r²SCAN-D4//ωB97X-D3(BJ) gives the gas-phase reaction Ru(C2H5)Cp(CO)2 + Si(O)(OSiH3)3 → Ru(C2H4)Cp(CO)2 + Si(OH)(OSiH3)3 (second reactant: a molecular model of a non-bridging oxygen, which is an Si-O radical; surface modeled: silica) (remark: not checked against measurements) a heat of reaction ΔH at 298 K of -131.3 kJ/mol.
r²SCAN gives interstitial Cu in zincblende BP (F-43m) a Q_Bader(Cu), q = +1 of 0.45 e.
scalar-relativistic r²SCAN predicts that the Rb + Cs system (two neutral atoms in free space) (lowest of the calculated electronic states) has an E_HOMO at R = 0.35 Å of -3.52 eV, an E_HOMO at R = 0.4 Å of -3.50 eV, an E_HOMO at R = 0.45 Å of -4.41 eV, an E_HOMO at R = 0.5 Å of -3.99 eV, an E_HOMO at R = 0.6 Å of -4.61 eV and an E_HOMO at R = 0.7 Å of -3.25 eV.
rev-vdW-DF2//r²SCAN+rVV10 gives the reaction Zr* + 4 F* + 2 Hhfac(g) → Zr vacancy + ZrF2(hfac)2(g) + 2 HF(g) at a top Zr atom (originally bonded to 6 F) on (100) crystal plane of beta-phase ZrF4, as a surface (1.54 nm² supercell) (remark: r2SCAN+rVV10 missed its lab check on which materials etch) an overall energy of reaction per atom etched of 2.35 eV.
r²SCAN+rVV10 gives the reaction OH* + EtSH → SEt* + H2O (EtSH = ethanethiol) on methylated amorphous SiO2 (a model of SiOCH), with 2.8 Si-CH3 and 1.4 OH per nm² (1.45 nm² cell) (remark: one patch of a glass that a learned potential made; the slab may have a lower form) a H–O separation at the saddle point for the bond that forms of 1.11 Å, a Si–S separation at the saddle point for the bond that forms of 2.40 Å, a d_TS(S–H) of the bond cleaved in the reaction of 1.77 Å, a d_TS(Si–O) of the bond cleaved in the reaction of 1.80 Å, a lower bound on the saddle-point imaginary frequency of 567 cm^-1 and a zero-point correction to the activation energy measured from the separated reactants of 0.00 eV.
r²SCAN-D4//ωB97X-D3(BJ) predicts that the gas-phase dissociative ionization e⁻ + VOF → VO + F⁺ + 2 e⁻ (remark: not checked against measurements) has a thermodynamic energy threshold E_thr at 0 K of 23.07 eV.
r²SCAN + T-matrix and Boltzmann transport gives interstitial As in 3C-SiC (charge state +5, free-carrier scattering neglected, defect concentration 1 × 10²⁰ cm⁻³) (remark: this method missed its lab check on dopants that give free carriers; the defect's scattering is probably a little low) an average inverse relaxation time for phonon-defect scattering at 2 THz of 0.59 ns⁻¹, an average inverse relaxation time for phonon-defect scattering at 3 THz of 3.4 ns⁻¹, an average inverse relaxation time for phonon-defect scattering at 4 THz of 14 ns⁻¹, an average inverse relaxation time for phonon-defect scattering at 6 THz of 190 ns⁻¹, an average inverse relaxation time for phonon-defect scattering at 8 THz of 240 ns⁻¹ and an average inverse relaxation time for phonon-defect scattering at 12 THz of 260 ns⁻¹.
B2GP-PLYP-D3(BJ)//ωB97X-D3(BJ) gives the process InFCl(g) + e⁻ → InF(g) + Cl⁺(g) + 2e⁻ (remark: not checked against measurements) a thermodynamic energy threshold E_thr at 0 K of 14.52 eV.
LDA predicts that gadolinium-doped GaN, hexagonal BN-like polymorph with planarity enforced, 8.33% cation-site doping (wz (0001) in-plane lattice, ε_∥ = 0%, 1 SQS, Ga44Gd4N48) (remark: not checked against measurements) has an energy relative to the wurtzite film of 511.2 meV per formula unit.
ωB97M-V//r²SCAN+rVV10 with a CCSD(T) cluster correction predicts that the etch step (*Si)SiF3 + HF(g) → *SiH + SiF4(g) (HF breaking the last Si-Si back bond; once the site has reacted with 2 F2) on Si(100)-(2×1) surface with every surface dimer terminated by one F per atom (1.18 nm² supercell) (remark: not checked against measurements) has an adsorption energy before reaction (negative if bound) of -0.25 eV, a ΔE_rxn (separated reactants → separated products) of -1.60 eV, a ΔE_rxn (separated reactants → adsorbed products, before desorption) of -1.96 eV and a product desorption energy of 0.36 eV.
LAK on r²SCAN geometries predicts that an O atom (bonded to 1 In, 2 Ga and 1 Zn; to 1 In and 2 Ga without the defect; 3.53 Å from the defect) at an O vacancy (charge 0; the missing O was bonded to 2 In and 1 Zn; nearest metals In at 1.6 Å, In at 2.3 Å, Ga at 2.8 Å, Zn at 2.9 Å and Ga at 3.4 Å) in amorphous In-Ga-Zn oxide (In:Ga:Zn = 3:2:1) (remark: such values missed their lab check; a learned potential made the glass) has a C_Q(¹⁷O) of -1.95 MHz.
r²SCAN gives w-AlN:Gd with Gd at 16.7% of cation sites (ε = -1% (biaxial), (0001) film, Al40Gd8N48 SQS supercell, collective wurtzite-to-wurtzite inversion via the layered-hexagonal geometry) (remark: not checked against measurements) a polarization switching barrier of 490.4 meV per formula unit and an energy difference between the reversed and initial states at fixed dopant positions of 8.1 meV per formula unit.
B2GP-PLYP-D3(BJ)//ωB97X-D3(BJ) predicts that the gas-phase dissociative ionization e⁻ + AlMe2(nPr) → AlMe(nPr)⁺ + CH3 + 2 e⁻ (remark: not checked against measurements) has a thermodynamic energy threshold E_thr at 0 K of 9.35 eV.
r²SCAN+rVV10 gives the reaction MoO2(acac)2 → C10H13MoO6* + H* (by C-H scission; MoO2(acac)2 = bis(acetylacetonato)dioxomolybdenum) at a full inhibitor layer of acetylacetone (enol) (bound by Hacac → C5H7O2* + ½ H2; 3.3 per nm²) on clean (110) surface of molybdenum (surface cell area 1.54 nm²) (remark: not checked against measurements; a product has no bond to the surface, and might desorb) an energy change of reaction from isolated reactants to adsorbed products of -0.43 eV.
ωB97M-V//ωB97X-D3(BJ) gives anion dissociation (OsO3F2⁻ → OsO2F2 + O⁻, gas phase) (remark: not checked against measurements; far from the other functionals) a dissociation energy D_0 of 5.75 eV.
harmonic transition-state theory on r²SCAN+rVV10//rev-vdW-DF2 gives CF3C(O)2CHC(CF3)O(ads) → CHC(CF3)O(ads) + CF3C(O)O(ads) on Rh(211) (remark: the same calculation in rev-vdW-DF2 missed its lab check on barriers; the slab's lower magnetic state isn't used) a log10 of the rate constant of the forward reaction in s⁻¹ at 200 °C of 5.3, a log10 of the rate constant of the forward reaction in s⁻¹ at 300 °C of 6.8, a log10 of the rate constant of the forward reaction in s⁻¹ at 400 °C of 7.8 and a log₁₀(k_−1/s⁻¹), reverse step, per site with θ = 1 for each reacting adsorbate, T = 300 °C of -2.7.
r²SCAN predicts that an O atom (bonded to 3 Ga; 3.30 Å from the defect) at an O vacancy holding one H (charge -1; as H on metal; the missing O was bonded to 3 Ga; nearest metals Ga at 1.3 Å, Ga at 1.6 Å, Ga at 2.6 Å, Ga at 3.5 Å and Ga at 3.5 Å) in non-crystalline Ga2O3 (remark: such values missed their lab check; a learned potential made the glass; metals trap two of the electrons, and in HSE06 such forms are almost never as stable as charge +1) has a C_Q(¹⁷O) of 5.73 MHz and an EFG tensor asymmetry of 0.55.
HSE06 on r²SCAN+rVV10 geometries predicts that Ga/Ta co-substituted Pca2₁ Hf0.5Zr0.5O2 (Ga on 6.25% of cation sites, Ta on 6.25% of cation sites) (zero pressure, single Hf14Zr14Ga2Ta2O64 SQS realization, uniform (no nucleation or domain walls) switching through the tetragonal phase) has a calculated band gap E_g (at the transition state) of 5.38 eV.
HSE06 on r²SCAN geometries predicts that an O atom (bonded to 1 Ga and 2 Zn; to 1 Ga and 3 Zn without the defect; 3.91 Å from the defect) at interstitial H (charge -1; as a hydroxyl; nearest metals Ga at 2.4 Å, Zn at 2.6 Å, Ga at 2.6 Å, In at 2.7 Å and In at 2.9 Å) in amorphous InGaZnO4 (cooled at 3 K/ps) (remark: such values missed their lab check; a learned potential made the glass; metals trap two of the electrons, and in HSE06 such forms are almost never as stable as charge +1; includes a lasting rearrangement of the glass) has a C_Q(¹⁷O) of 4.00 MHz.
r²SCAN gives Al diffusion along the Σ11 [1-10] symmetric tilt boundary with a (113) boundary plane in fcc Cu (remark: this method missed its lab check) an Al–V pair migration energy along [1-10] (Cu sites) of 0.36 eV, an Al–V pair migration energy along [33-2] (Cu sites) of 0.84 eV, an energy barrier for Al interstitial or interstitialcy migration along [1-10] of 0.80 eV and an energy barrier for Al interstitial or interstitialcy migration along [33-2] of 0.90 eV.
harmonic transition-state theory on rev-vdW-DF2 predicts that the reaction TiF4* + Si* → TiF3* + SiF* on Si-terminated C49-TiSi2(021) (axes a < c < b) (remark: this method missed its lab check on barriers; the surface itself rearranges; DFT didn't follow the whole path) has a log₁₀(k_−1/s⁻¹), reverse step, per site with θ = 1 for each reacting adsorbate, T = 300 °C of 1.6.
ωB97X-D3(BJ) predicts that gaseous In(allyl)2⁻ (singlet, anion of: bis(allyl)indium) has a length of the shortest bond between central In and ligand C of 2.377 Å, a maximum In–C distance (central atom to ligand) of 3.578 Å and an allyl-In-allyl angle of 96 degrees.
RPBE//r²SCAN+rVV10 gives the reaction N-H* + SiH2(NEt2)2 → N-SiH(NEt2)2* + H2 (first ligand exchange) on NH2/NH-terminated β-Si3N4(0001) (6.0 and 6.0 nm⁻², respectively) (cell area 1.50 nm²) (remark: not checked against measurements) a reactant adsorption energy (negative if bound) of 0.56 eV, a ΔE_rxn (separated reactants → separated products) of 0.47 eV, a reaction energy from separated reactants to separated products at the most favorable site found of 0.29 eV, an energy of the adsorbed products relative to the separated reactants, prior to desorption of 0.52 eV and a desorption energy of the gas-phase product of -0.05 eV.
r²SCAN+rVV10 gives a C atom (bonded to 2 O and C) of intact adsorbed acetic acid on fluorinated (-111) surface of monoclinic HfO2 with 18.3 F atoms per nm² (surface concentration Γ = 0.76 nm⁻²) (remark: the surface is metastable, as it has a lower form; a bond of the surface opens) a smallest bonded C–O distance of 1.24 Å, a longest C–O bond length of 1.30 Å, a carbon–carbon bond length of 1.48 Å and a perpendicular height above the outermost heavy atom of the adsorbate-free substrate of 1.1 Å.
PBE0-D3(BJ) predicts that gaseous In(mmp)3 (mmp: 1-methoxy-2-methyl-2-propoxo) has a μ of 2.55 D, a highest occupied molecular orbital eigenvalue, ε_HOMO of -6.45 eV, a calculated H-L gap of 6.17 eV, a ZPE of 1253.3 kJ/mol, a standard molar entropy S°_m(298 K) of 757 J/(mol K) and a wavenumber of the strongest IR-active mode in the harmonic approximation of 1004 cm^-1.
B2GP-PLYP-D3(BJ)//ωB97X-D3(BJ) predicts that the gas-phase electron–GaFI2 collision process yielding the GaFI⁺ fragment ion, a neutral I atom and 2 free electrons (remark: not checked against measurements) has a thermodynamic energy threshold E_thr at 0 K of 10.93 eV.
PBEsol ΔSCF on HSE06+D3(BJ) geometries predicts that an O atom (bonded to 4 Hf at 2.11 to 2.43 Å; 3.1 Å into the amorphous HfO2 from the interface) in a stack of amorphous HfO2 on monolayer WS2 (remark: atoms' shifts narrowly missed their lab check; one small model of the interface) has an O 1s binding energy shift relative to the average inside the amorphous HfO2 of 0.03 eV, an initial-state (IS) term of the O 1s core-level shift (CLS) with the mean line inside the amorphous HfO2 taken as zero of 0.04 eV and a final-state contribution to the O 1s core-level shift relative to the mean line inside the amorphous HfO2 of -0.01 eV.
r²SCAN ΔSCF on r²SCAN+rVV10 geometries gives a surface Al atom (bonded to 4 O, and to O of the adsorbate; 2.4 Å below the adsorbate-free surface's top heavy atom) beside reacted CO2 (turned into CHO3 (with OH from the slab, on Al)) on amorphous Al2O3 with 7.2 OH per nm² (coverage 0.90 per nm²) (remark: one small patch, and a learned potential made the glass; the surface is metastable, as it has a lower form; other products may be lower) a ΔBE(Al 2p3/2) vs. the substrate peak of 1.10 eV, an Al 2p3/2 XPS shift due to initial-state effects, measured from the substrate's own peak of 0.90 eV and a final-state (screening) contribution to the Al 2p3/2 binding energy shift from the substrate line of 0.20 eV.
r²SCAN+rVV10 predicts that a neutral Sn atom on Si's site in Cl-covered Si(001)-2×1 (2.36 nm² supercell) has a mean Sn-host bond distance (Sn in the 6th atomic layer) of 2.53 Å and a mean length of the Sn atom's bonds to the host (in the ninth atomic layer) of 2.53 Å.
rev-vdW-DF2 predicts that the surface reaction CH3I_ads → CH3_ads + I_ads on TiN(100), N/Ti termination has a carbon-iodine distance in the activated complex (bond being broken) of 2.72 Å, an absolute value of the transition-state imaginary frequency, frozen slab of 298 cm^-1, a net atomic Bader charges summed over the adsorbate in the transition state of -0.54 e and a zero-point energy correction to the forward activation energy of -0.08 eV.
HSE06 on r²SCAN geometries predicts that an O atom (bonded to 1 In and 3 Zn; 3.47 Å from the defect) at an O vacancy holding two H (charge +2; as one H on metal and a hydroxyl; the missing O was bonded to 2 In and 1 Ga; nearest metals Ga at 1.7 Å, In at 2.1 Å, Zn at 3.2 Å, In at 3.3 Å and Zn at 3.4 Å) in amorphous In-Ga-Zn oxide (In:Ga:Zn = 5:1:6) (remark: such values missed their lab check; a learned potential made the glass) has a C_Q(¹⁷O) of 2.90 MHz.
r²SCAN+rVV10//rev-vdW-DF2 predicts that the loss of one H atom from adsorbed CH3C(CH3)OH to the W(110) surface, leaving CH3C(CH3)O* and H* (remark: not checked against measurements) has a ΔE_r (each adsorbed species calculated separately) of -1.52 eV.